DFT results

Crystal, Case, Functional, Remark, Substitution energy [eV]
titanium dioxide-II, "N_{O}, 1 out of 16", r²SCAN+rVV10, doubtful: it includes the strain energy of another functional's geometry, 5.02